Crystal; Symmetry; System; Theory; Remark; Result
pristine Ni(111); -; ordered monolayer of the thiol C18H38S (R-SH → RS* + ½ H2, R = octadecyl), packing density 4.81 molecules/nm², 1 per supercell; rev-vdW-DF2; this kind of calculation missed its lab check; SAM thickness (uncoated surface's top atom to molecules' top atom, H atoms excluded) 20.5 Å
reaction acac* → CH3CCHC(CH3)O* + O* on Al/Cu-terminated η2-CuAl(001) (axes b < c < a); -; acac: acetylacetonate; harmonic transition-state theory on r²SCAN+rVV10//rev-vdW-DF2; the same calculation in rev-vdW-DF2 missed its lab check on barriers; "decadic logarithm of the forward rate coefficient in s⁻¹ at 200 °C 6.4; decadic logarithm of the forward rate coefficient in s⁻¹ at 300 °C 7.3; decadic logarithm of the forward rate coefficient in s⁻¹ at 400 °C 7.9; log10 of the reverse rate coefficient in s⁻¹ per surface site at 300 °C, for unit coverages of the reacting species 5.3"
HgI2(s) → HgI2(g); -; layered solid with P42/nmc symmetry and 2 formula units per primitive unit cell; r²SCAN-D4//rev-vdW-DF2; "the same calculation in rev-vdW-DF2 missed its lab check on differences between like compounds; the volume may be wrong, to judge by measurements"; "static-lattice sublimation energy 79.0 kJ mol⁻¹; Δ_subH at 298 K 75.4 kJ mol⁻¹; D4 London dispersion contribution to the sublimation energy (no vibrations) 30.3 kJ mol⁻¹"
bare 4H-polytype SiC(11-20); -; C atom (bonded to 3 H and C) of intact adsorbed EtSH, surface coverage 0.93 nm⁻²; r²SCAN+rVV10; at best metastable, as a reacted form is lower; "bonded C–H distance 1.09 Å; carbon–carbon bond length 1.51 Å; height z (z = 0 at the top heavy atom of the adsorbate-free surface) 3.3 Å"
rutile GeO2; P42/mnm; N on O's site next to N on O's site, charge +1, spin 1/2, about C1 symmetry, nucleus: Ge with 5 O at 1.87 to 1.89 Å and 1 N at 2.08 Å, 3.11 Å from the atom with the most spin; PBEsol on HSE06 geometries; "this charge is never the stable one; the sign means little, as η is near 1"; nuclear quadrupole coupling constant C_Q of ⁷³Ge 17.6 MHz
the gas-phase ion-pair formation e⁻ + HfCl3(OEt) → HfCl3⁻ + OEt⁺ (rearranged) + e⁻; -; -; CCSD(T)//ωB97X-D3(BJ); not checked against measurements; thermodynamic energy threshold E_thr at 0 K 10.33 eV
Nb_4 on OH-covered monoclinic HfO2(-111) (terminal OH: 2.3 nm⁻², bridging OH: 2.3 nm⁻²); -; lowest-energy structure found, unreacted with the surface; r²SCAN+rVV10; "this method missed its lab check; may include a change of the surface itself; rests on an intact structure that is metastable against reacting with the surface"; energy to remove one atom from the cluster as an isolated adatom 2.74 eV
α-cristobalite SiO2(101) with 4.9 single silanols per nm²; -; "band of the O-H stretch of weakly hydrogen-bonded OH bonded to Si (the lower in wavenumber of 2 such; one mode per cell) at the reacting site before the step O-Hf(C5H5)2Cl* + H2O → O-Hf(C5H5)2(OH)* + HCl (earlier: HfCp2Cl2 binds at O-H and loses Cl as HCl), 1.6 nm² cell"; GGA-PBEsol; -; d_avg of the bonds involved in the stretching mode 0.982 Å